In experiments on unstrained Si (phase not stated), the hole mass is 0.16 m_e (smallest effective mass). We ran r2SCAN meta-GGA on Si (C2/m) (+1.2% biaxial strain parallel to (010)) and found that its hole mass (harmonic mean over directions) is 0.254 m_e, its energy relative to the unstrained cell is 3.778 meV/atom and its mean in-plane stress, positive in tension is 2.374 GPa.